Calculated properties

At the r2SCAN level, La2 Pt1 Zn7 in #115 shows an electron occupation of the 3d subshell per zinc atom of 10 and a zinc 3d band centre (filled states only, Fermi level at zero) of -7.34 eV. According to r2SCAN, Ir1 K2 Lu1 O6 in #225 has an electron occupation of the 5d subshell per iridium atom of 5.8, an iridium 5d band centre (filled states only, Fermi level at zero) of -5.85 eV, an electron occupation of the 2p subshell per oxygen atom of 4.9 and an oxygen 2p band centre (filled states only, Fermi level at zero) of -2.82 eV. According to r2SCAN, Au5 Ga1 Sr1 in #119 has an electron occupation of the 5d subshell per gold atom of 9.7, a gold 5d band centre (filled states only, Fermi level at zero) of -4.57 eV, an electron occupation of the 4s subshell per gallium atom of 1.5, a gallium 4s band centre (filled states only, Fermi level at zero) of -6.52 eV, an electron occupation of the 4p subshell per gallium atom of 2.5 and a gallium 4p band centre (filled states only, Fermi level at zero) of -3.94 eV. At the r2SCAN level, Ga1 Ir3 Y3 in #63 shows an electron occupation of the 4d subshell per yttrium atom of 2.0, an yttrium 4d band centre (filled states only, Fermi level at zero) of -2.63 eV, an electron occupation of the 5d subshell per iridium atom of 8.1, an iridium 5d band centre (filled states only, Fermi level at zero) of -2.76 eV, an electron occupation of the 4s subshell per gallium atom of 1.2 and a gallium 4s band centre (filled states only, Fermi level at zero) of -7.27 eV. According to r2SCAN, Hf5 Rh4 Zn1 in #123 has an electron occupation of the 5d subshell per hafnium atom of 3.0, a hafnium 5d band centre (filled states only, Fermi level at zero) of -3.03 eV, an electron occupation of the 4d subshell per rhodium atom of 8.3, a rhodium 4d band centre (filled states only, Fermi level at zero) of -3.43 eV, an electron occupation of the 3d subshell per zinc atom of 9.9 and a zinc 3d band centre (filled states only, Fermi level at zero) of -7.65 eV. At the r2SCAN level, Cs1 O12 P4 Pd1 in #4 shows an electron occupation of the 2p subshell per oxygen atom of 4.9 and a VBM-referenced center of mass of the occupied O 2p partial DOS of -3.88 eV. At the r2SCAN level, In1 Pt4 in #87 shows an electron occupation of the 5d subshell per platinum atom of 9.0, a platinum 5d band centre (filled states only, Fermi level at zero) of -3.11 eV, an electron occupation of the 5s subshell per indium atom of 1.1, an indium 5s band centre (filled states only, Fermi level at zero) of -7.13 eV, an electron occupation of the 5p subshell per indium atom of 2.2 and an indium 5p band centre (filled states only, Fermi level at zero) of -4.59 eV. At the r2SCAN level, Fe2 Pd9 Sn1 in #123 shows an electron occupation of the 5p subshell per tin atom of 2.4 and a tin 5p band centre (filled states only, Fermi level at zero) of -4.32 eV. According to r2SCAN, Ge5 La5 Rh2 in #12 has an electron occupation of the 4s subshell per germanium atom of 1.4, a germanium 4s band centre (filled states only, Fermi level at zero) of -8.17 eV, an electron occupation of the 4p subshell per germanium atom of 2.8 and a germanium 4p band centre (filled states only, Fermi level at zero) of -2.03 eV. At the r2SCAN+U+rVV10 level, K2NiBr6 in Fm-3m shows an electron occupation of the 3p subshell per potassium atom of 6.0, a potassium 3p band centre (filled states only, Fermi level at zero) of -12.29 eV, an electron occupation of the 3d subshell per nickel atom of 8.4, a nickel 3d band centre (filled states only, Fermi level at zero) of -3.50 eV, an electron occupation of the 4p subshell per bromine atom of 5.4 and a bromine 4p band centre (filled states only, Fermi level at zero) of -1.75 eV. According to r2SCAN, Ba2PbOsO6 in P-1 has an electron occupation of the 5d subshell per osmium atom of 5.0, an osmium 5d band centre (filled states only, Fermi level at zero) of -5.13 eV, an electron occupation of the 2p subshell per oxygen atom of 5.0 and an oxygen 2p band centre (filled states only, Fermi level at zero) of -3.43 eV. According to r2SCAN, La1 S2 Sc1 in #166 has an electron occupation of the 5d subshell per lanthanum atom of 2.2, an electron occupation of the 4f subshell per lanthanum atom of 0.2, a lanthanum 4f band centre (filled states only, Fermi level at zero) of -2.50 eV, an electron occupation of the 3d subshell per scandium atom of 1.8, a scandium 3d band centre (filled states only, Fermi level at zero) of -3.58 eV and an electron occupation of the 3p subshell per sulfur atom of 4.6. At the r2SCAN level, F5 Hg1 Zr1 in #14 shows an electron occupation of the 5d subshell per mercury atom of 9.9, a VBM-referenced center of mass of the occupied Hg 5d partial DOS of -4.46 eV, an electron occupation of the 4d subshell per zirconium atom of 1.4, a VBM-referenced center of mass of the occupied Zr 4d partial DOS of -4.65 eV, an electron occupation of the 2p subshell per fluorine atom of 5.6 and a VBM-referenced center of mass of the occupied F 2p partial DOS of -3.32 eV. According to r2SCAN+rVV10, Te1 Tl1 in #140 has an electron occupation of the 6s subshell per thallium atom of 1.8, a thallium 6s band centre (filled states only, Fermi level at zero) of -4.98 eV, an electron occupation of the 6p subshell per thallium atom of 1.2, an electron occupation of the 5s subshell per tellurium atom of 1.8, a tellurium 5s band centre (filled states only, Fermi level at zero) of -10.69 eV and an electron occupation of the 5p subshell per tellurium atom of 4.1. At the r2SCAN level, Au1 K4 O1 Rb2 in #1 shows an electron occupation of the 2p subshell per oxygen atom of 5.4 and an oxygen 2p band centre (filled states only, Fermi level at zero) of -2.07 eV. At the r2SCAN+U level, Ca2LaCu2GaO7 in P1 shows an electron occupation of the 4s subshell per gallium atom of 0.5, a VBM-referenced center of mass of the occupied Ga 4s partial DOS of -6.25 eV, an electron occupation of the 4p subshell per gallium atom of 0.8, a VBM-referenced center of mass of the occupied Ga 4p partial DOS of -3.97 eV, an electron occupation of the 2p subshell per oxygen atom of 5.1 and a VBM-referenced center of mass of the occupied O 2p partial DOS of -2.84 eV. At the r2SCAN level, Ba2 Nb1 S6 Ti1 in #166 shows an electron occupation of the 5p subshell per barium atom of 6.0, a VBM-referenced center of mass of the occupied Ba 5p partial DOS of -13.20 eV, an electron occupation of the 3d subshell per titanium atom of 2.7, an electron occupation of the 4d subshell per niobium atom of 3.9, an electron occupation of the 3p subshell per sulfur atom of 4.9 and a VBM-referenced center of mass of the occupied S 3p partial DOS of -2.95 eV. At the r2SCAN level, Gd4 Ir1 Mg1 in #216 shows an electron occupation of the 5d subshell per gadolinium atom of 2.2, a gadolinium 5d band centre (filled states only, Fermi level at zero) of -1.55 eV, an electron occupation of the 4f subshell per gadolinium atom of 7.0, a gadolinium 4f band centre (filled states only, Fermi level at zero) of -5.40 eV, an electron occupation of the 5d subshell per iridium atom of 8.1 and an iridium 5d band centre (filled states only, Fermi level at zero) of -2.75 eV. According to r2SCAN+U+rVV10, Br2 Cr1 Fe1 O2 in #25 has an electron occupation of the 3d subshell per iron atom of 5.7, a VBM-referenced center of mass of the occupied Fe 3d partial DOS of -6.56 eV, an electron occupation of the 3d subshell per chromium atom of 4.2, a VBM-referenced center of mass of the occupied Cr 3d partial DOS of -2.64 eV, an electron occupation of the 2p subshell per oxygen atom of 5.1 and a VBM-referenced center of mass of the occupied O 2p partial DOS of -4.07 eV. According to r2SCAN+U, Cs2 Ni1 O12 U3 in #166 has an electron occupation of the 5p subshell per cesium atom of 5.9, a VBM-referenced center of mass of the occupied Cs 5p partial DOS of -6.58 eV, an electron occupation of the 3d subshell per nickel atom of 7.9, a VBM-referenced center of mass of the occupied Ni 3d partial DOS of -4.04 eV, an electron occupation of the 6d subshell per uranium atom of 1.7 and a VBM-referenced center of mass of the occupied U 6d partial DOS of -3.26 eV. At the r2SCAN level, O1 Sb2 Se2 in #36 shows an electron occupation of the 5s subshell per antimony atom of 1.8, a VBM-referenced center of mass of the occupied Sb 5s partial DOS of -8.14 eV, an electron occupation of the 5p subshell per antimony atom of 1.9, a VBM-referenced center of mass of the occupied Sb 5p partial DOS of -4.03 eV, an electron occupation of the 2p subshell per oxygen atom of 4.9 and a VBM-referenced center of mass of the occupied O 2p partial DOS of -4.37 eV. According to r2SCAN, F6 Fr2 Ir1 Na1 in #225 has an electron occupation of the 5d subshell per iridium atom of 7.0, a VBM-referenced center of mass of the occupied Ir 5d partial DOS of -1.72 eV, an electron occupation of the 2p subshell per fluorine atom of 5.7 and a VBM-referenced center of mass of the occupied F 2p partial DOS of -4.62 eV. According to r2SCAN+rVV10, Cd2 Cl6 Li1 Rb1 in #15 has an electron occupation of the 4p subshell per rubidium atom of 6.0, a VBM-referenced center of mass of the occupied Rb 4p partial DOS of -8.26 eV, an electron occupation of the 4d subshell per cadmium atom of 10, a VBM-referenced center of mass of the occupied Cd 4d partial DOS of -6.64 eV, an electron occupation of the 3p subshell per chlorine atom of 5.7 and a VBM-referenced center of mass of the occupied Cl 3p partial DOS of -1.22 eV. According to r2SCAN, Ba1 Er2 O5 Zn1 in #62 has an electron occupation of the 5p subshell per barium atom of 5.9, a VBM-referenced center of mass of the occupied Ba 5p partial DOS of -11.35 eV, an electron occupation of the 5d subshell per erbium atom of 1.3, a VBM-referenced center of mass of the occupied Er 5d partial DOS of -2.97 eV, an electron occupation of the 3d subshell per zinc atom of 9.9 and a VBM-referenced center of mass of the occupied Zn 3d partial DOS of -5.15 eV. According to r2SCAN+rVV10, Au3 Ba1 Bi1 in #12 has an electron occupation of the 5p subshell per barium atom of 6.0, a barium 5p band centre (filled states only, Fermi level at zero) of -13.62 eV, an electron occupation of the 5d subshell per gold atom of 9.8, a gold 5d band centre (filled states only, Fermi level at zero) of -4.22 eV, an electron occupation of the 6s subshell per bismuth atom of 1.9 and a bismuth 6s band centre (filled states only, Fermi level at zero) of -10.89 eV. At the r2SCAN level, CaRh2Sn4 in Pnma shows an electron occupation of the 4d subshell per rhodium atom of 8.5, a rhodium 4d band centre (filled states only, Fermi level at zero) of -2.57 eV, an electron occupation of the 5s subshell per tin atom of 1.5, a tin 5s band centre (filled states only, Fermi level at zero) of -7.56 eV, an electron occupation of the 5p subshell per tin atom of 2.7 and a tin 5p band centre (filled states only, Fermi level at zero) of -3.23 eV. At the r2SCAN level, ScCo3Si2 in C2/m shows an electron occupation of the 3d subshell per scandium atom of 1.9, a scandium 3d band centre (filled states only, Fermi level at zero) of -2.27 eV, an electron occupation of the 3d subshell per cobalt atom of 8.0, a cobalt 3d band centre (filled states only, Fermi level at zero) of -1.99 eV, an electron occupation of the 3p subshell per silicon atom of 3.1 and a silicon 3p band centre (filled states only, Fermi level at zero) of -3.82 eV. At the r2SCAN+rVV10 level, Cl2 F2 Sn1 Tl2 in #139 shows an electron occupation of the 5p subshell per tin atom of 0.9, a VBM-referenced center of mass of the occupied Sn 5p partial DOS of -5.71 eV, an electron occupation of the 3p subshell per chlorine atom of 5.4, a VBM-referenced center of mass of the occupied Cl 3p partial DOS of -3.74 eV, an electron occupation of the 2p subshell per fluorine atom of 5.6 and a VBM-referenced center of mass of the occupied F 2p partial DOS of -5.38 eV. According to r2SCAN, Ga10 La3 Pt1 in #47 has an electron occupation of the 5d subshell per lanthanum atom of 2.1, a lanthanum 5d band centre (filled states only, Fermi level at zero) of -2.23 eV, an electron occupation of the 4f subshell per lanthanum atom of 0.1, a lanthanum 4f band centre (filled states only, Fermi level at zero) of -1.57 eV, an electron occupation of the 5d subshell per platinum atom of 8.9 and a platinum 5d band centre (filled states only, Fermi level at zero) of -4.24 eV. At the r2SCAN level, Au1 Y2 Zn7 in #115 shows an electron occupation of the 4d subshell per yttrium atom of 2.6, an yttrium 4d band centre (filled states only, Fermi level at zero) of -1.98 eV, an electron occupation of the 5d subshell per gold atom of 9.7, a gold 5d band centre (filled states only, Fermi level at zero) of -4.95 eV, an electron occupation of the 3d subshell per zinc atom of 10 and a zinc 3d band centre (filled states only, Fermi level at zero) of -7.46 eV. At the r2SCAN level, Ca3 Ga9 Pt2 in #71 shows an electron occupation of the 5d subshell per platinum atom of 9.0, a platinum 5d band centre (filled states only, Fermi level at zero) of -3.71 eV, an electron occupation of the 4s subshell per gallium atom of 1.1, a gallium 4s band centre (filled states only, Fermi level at zero) of -6.72 eV, an electron occupation of the 4p subshell per gallium atom of 2.4 and a gallium 4p band centre (filled states only, Fermi level at zero) of -3.42 eV. According to r2SCAN+U, Cu2 Ga1 O7 Sm1 Sr2 in #46 has an electron occupation of the 5d subshell per samarium atom of 1.3, a VBM-referenced center of mass of the occupied Sm 5d partial DOS of -3.27 eV, an electron occupation of the 3d subshell per copper atom of 9.2, a VBM-referenced center of mass of the occupied Cu 3d partial DOS of -3.72 eV, an electron occupation of the 4s subshell per gallium atom of 0.5 and a VBM-referenced center of mass of the occupied Ga 4s partial DOS of -5.57 eV.